DFT results

SrTiO₃–SrZrO₃ perovskite superlattice with (111) orientation, P-1 symmetry, 3/1 cation layers per period, zero-stress geometry, a ≤ b ≤ c in pseudocubic notation, single-domain state at constant strain and 0 K
functional: r²SCAN+rVV10 with PBEsol's Born charges and ε∞
remark: this method missed its lab check; omits the quantum motion that keeps real SrTiO3 non-polar
effective dielectric permittivity across the layers for a field swing of ±1 MV/cm: 128
field-induced out-of-plane polarization at 1 MV/cm: 11.24 μC cm⁻²
stored energy density U at 1 MV/cm along the stacking direction: 5.37 J/cm³

H-terminated Si(100)-(2×1), one H per surface dimer atom, reaction MoO2Br2 → MoOBr2(H)* + O* (in which its Mo-O bond parts, with what it took from the surface in brackets), 1.18 nm² periodic slab model
functional: optB88-vdW//r²SCAN+rVV10
remark: not checked against measurements
reaction energy with the products still adsorbed, referenced to the separated reactants: -1.39 eV

gas-phase dissociative electron attachment e⁻ + TaF5(PMe3) → TaF4(PMe3)⁻ (as loosely held pieces) + F
functional: ωB97M-V//ωB97X-D3(BJ)
remark: not checked against measurements
thermodynamic energy threshold E_thr at 0 K: 4.96 eV

clean GaN(10-10) surface, neutral B atom on Ga's site, 1.32 nm² simulation cell
functional: r²SCAN+rVV10
remark: this method missed its lab check
E(top layer) − E(layer 6): -1.85 eV
segregation energy from the 6th to the 2nd atomic layer, negative if favorable: -0.57 eV
segregation energy from the 6th to the 3rd atomic layer, negative if favorable: -0.07 eV
layer-6-to-layer-4 segregation energy, negative values favour segregation: -0.09 eV